methylated a-SiO2 representing SiOCH, with surface densities of 2.8 nm⁻² for Si-CH3 and 1.4 nm⁻² for OH, inhibitor layer of phenol (bound by phenol → C6H5O* + H*, opening a bond of the surface), 1.45 nm² supercell, coverage of 0.7 molecules/nm²; r2SCAN+rVV10 (remark: one patch of a glass that a learned potential made; the slab may have a lower form; this layer may not form); mean length of the O-Si bonds to the surface: 1.63 Å; mean Bader charge of a molecule's largest adsorbed fragment: -0.83 e; change in the cell's dipole moment from the uninhibited surface (positive if its positive end points outward): 0.33 e Å